r2SCAN on HSE06 geometries predicts that an Al–S defect pair (Al_Si–S_O) in alpha-quartz SiO₂ (charge 0, spin 1/2, about C1 symmetry, nucleus: O with 2 Si at 1.61 to 1.62 Å, 3.36 Å from the atom with the most spin) (remark: in a test radical the isotropic part was over 25% off the all-electron value) has an isotropic hyperfine parameter a for ¹⁷O of -5.93 MHz and an A_dip(¹⁷O) (A∥ = A_iso + 2A_dip) of -1.74 MHz.
r2SCAN+rVV10 gives the band of the torsion of CH3 bonded to N (mixed with the skeletal bend at N bonded to two C and Hf; the 2nd highest in wavenumber of 3 such; one mode per cell) at the reacting site after the step SiMe2(NMe2)2 → SiMe2(NMe2)* + NMe2* on bare (-111) surface of monoclinic HfO₂ (computational cell 1.3 nm² in area) (remark: not checked against measurements; the product may have lower forms) an out-of-plane IR intensity per cell of 1.1 km/mol.